- GaS in R-3m: r2SCAN+rVV10 mean Bader charge (Ga) 0.88 e, mean Bader charge (S) -0.88 e
- Cr-Ni-Cu compound Cr<sub>2</sub>Ni<sub>9</sub>Cu in P4/mmm, No. 123: DFT-r2SCAN mean Bader charge (Cr) 0.85 e, mean Bader charge (Ni) -0.19 e, mean Bader charge (Cu) 0.03 e
- YAgO3 in Pbcm: DFT-r2SCAN mean Bader charge (Ag) 1.15 e, mean Bader charge (Y) 2.28 e, mean Bader charge (O) -1.14 e
- ZrPdAu2 in Pmmn: DFT-r2SCAN mean Bader charge (Zr) 1.87 e, mean Bader charge (Pd) -0.49 e, mean Bader charge (Au) -0.69 e